rhombohedral PtPbF₆ (R3̄) by DFT-PBEsol -> static dielectric constant κ 8.7
triclinic ZnGeO₃ (P1̄) by DFT-PBEsol -> static dielectric constant κ 7.1
NaBiHf2O6 (R3), +3% uniaxial strain along [11-20], other dimensions held by DFT-r2SCAN -> static dielectric constant κ 36.5
alpha-cristobalite SiO2 (P41212) by DFT-r2SCAN -> static dielectric constant κ 3.9 [experiment: static permittivity = 3.81 (cristobalite, ceramic, microwave frequency)]
LiBiOSe (P4/nmm), -1.5% biaxial strain in the (001) plane by r²SCAN+D3(BJ) -> static dielectric constant κ 53.0
CsRb2MgBr5 (Immm), +1.5% biaxial strain in the (100) plane, other dimensions held by r²SCAN+D3(BJ) -> static dielectric constant κ 6.6
triclinic SnHfSiGeO₇ (P1), ε_[001] = -1.2%, uniaxial by DFT-r2SCAN -> static dielectric constant κ 20.5
cubic Fr₂TlInBr₆ (Fm3̄m) by DFT-r2SCAN -> static dielectric constant κ 13.2